{"formula": "ScInS3", "sg": "P21/m", "xc": "PET-OMat-S+D3(BJ) (machine-learned potential)", "volume per atom [Å3/atom]": 23.5}
{"formula": "GaPOS3", "sg": "P1", "case": "-2.4% uniaxial strain along [001]", "xc": "SevenNet-0 (machine-learned potential)", "strain-induced change in total energy [meV atom⁻¹]": 1.047, "uniaxial stress (+ tensile, − compressive) [GPa]": -0.637}